a test of r²SCAN's magnetic order (no splitting calculated) run on CuO (space group P42/mmc) finished: mean altermagnetic spin-splitting energy calculated with the HSE06 hybrid functional = 0.000 eV
DFT (r2SCAN) run on CrTmGe (space group Imma) (remark: 4f levels left out) finished: calculated band gap = 0.0 eV
DFT (r2SCAN) run on Ga2HfO5 (space group P63/mmc) finished: volumetric mass density = 7.08 g/cm³, decomposition energy ΔEd (compound minus competing phases) = 287 meV atom⁻¹, cohesion energy = 5.72 eV/atom
DFT (r2SCAN) run on MnCr2Ge (space group P4/nmm) finished: maximum local magnetic moment = 3.53 μB, μ0M = 0.00 T, magnitude of the spin polarisation of the Fermi-level density of states = 0.00 %
r²SCAN+U run on Ti3SrO4 (space group C2/m) finished: maximum local magnetic moment = 0.82 μB, μ0M = 0.00 T
DFT (r2SCAN) run on CrRuAl3 (space group P4mm) finished: maximum local magnetic moment = 3.33 μB, μ0M = 0.00 T, magnitude of the spin polarisation of the Fermi-level density of states = 0.00 %, magnetic energy difference ΔE = E_other − EFM (lowest-energy other order) = -190 meV per magnetic atom
the RPA on formation and cohesion (on r²SCAN's orbitals) run on RbCaScS3 (space group P21/m) finished: random-phase-approximation (RPA) formation energy = -2.12 eV/atom
DFT (r2SCAN) run on Ir2O3F (space group Amm2) finished: net magnetization = 0.0 μ_B/atom
r²SCAN+rVV10 run on SnGaBi2Te6 (space group P21/m) finished: volumetric mass density = 6.83 g/cm³, decomposition energy ΔEd (compound minus competing phases) = 25 meV atom⁻¹, cohesion energy = 2.93 eV/atom, total DOS at the Fermi energy = 0.27 per eV per atom
r²SCAN+rVV10 run on Co3Nb2As6 (space group C2/m) finished: net magnetization = 0.0 μ_B/atom
DFT (r2SCAN) run on Hf3O4H4 (space group Pmmn) finished: shear modulus = 68 GPa, tensile modulus = 179 GPa
DFT (r2SCAN) run on FeMgCaTe3 (space group Cc) finished: formation energy from the elements = -0.9 eV/atom
DFT (r2SCAN) run on MoSc2O6 (space group Pbcn), non-spin-polarized finished: formation energy from the elements = -3.1 eV/atom
r²SCAN+U run on FeLi2F4 (space group C2/m) finished: formation energy from the elements = -2.8 eV/atom
r²SCAN+U run on NiTl2GeO5 (space group P21/m) finished: formation energy from the elements = -1.3 eV/atom
r²SCAN+U run on NiCuO2 (space group Cmme) finished: bulk modulus B = 184 GPa
r²SCAN+U run on MoGaNiO4 (space group Imma) finished: shear modulus = 73 GPa, tensile modulus = 196 GPa
DD-RSH-CAM with spin-orbit coupling run on NaSbO3 (space group C2/c) finished: calculated Eg^dir − Eg (DD-RSH-CAM) = 0.10 eV
DFT (r2SCAN) run on Mg2Ta9Be36C28 (space group P4/mmm) finished: volumetric mass density = 6.42 g/cm³, decomposition energy ΔEd (compound minus competing phases) = 29 meV atom⁻¹, cohesion energy = 6.01 eV/atom, total DOS at the Fermi energy = 0.07 per eV per atom
DFT (r2SCAN) run on Co2MnHfB2 (space group P6/mmm) finished: formation energy from the elements = -0.4 eV/atom
r²SCAN+rVV10 run on SnBe2Ag2S5 (space group Cc) finished: V/N = 19 Å³ per atom
r²SCAN+rVV10 run on MoBiS3 (space group P3) finished: volumetric mass density = 5.87 g/cm³, decomposition energy ΔEd (compound minus competing phases) = 45 meV atom⁻¹, cohesion energy = 4.26 eV/atom, total DOS at the Fermi energy = 0.11 per eV per atom
DFT (PBEsol) run on Ni3ScH (space group Pm-3m) finished: volumetric mass density = 7.30 g/cm³, decomposition energy ΔEd (compound minus competing phases) = 23 meV atom⁻¹, total DOS at the Fermi energy = 0.12 per eV per atom
DFT (r2SCAN) run on BaSrHf2N4 (space group P21/m) finished: formation energy from the elements = -1.6 eV/atom
r²SCAN+U run on VAlO3 (space group C2/c) finished: bulk modulus B = 195 GPa
PBEsol+DMFT at 600 K with a fixed double counting run on CuZn3Ti4N8 (space group P1), double counting: fixed, bands: pbesol, kelvin: 600 finished: spectral weight on magnetic ions normalised to the total at the poorer edge of the DMFT energy gap, assigned 0 if there is no gap or a broad band sets it = 0.00 %
DFT (r2SCAN) run on Zn2Ag2SiO5 (space group P21) finished: V/N = 13 Å³ per atom
DFT (r2SCAN) run on hexagonal NiSb(11-23) slab, non-spin-polarized finished: surface formation energy = 1.0 J m⁻²
DFT (r2SCAN) run on NiTcSi2 (space group Pnma) finished: net magnetization = 0.0 μ_B/atom
DFT (r2SCAN) run on SnPd2F12(0001) slab (space group R-3) finished: ionization potential (IP) = 10.2 eV
DFT (r2SCAN) run on CoMn2 (space group Imma) finished: shear modulus = 85 GPa, tensile modulus = 208 GPa
DFT (r2SCAN) run on Sn4Cr3VTi8 (space group P-43m) finished: net magnetization = 0.1 μ_B/atom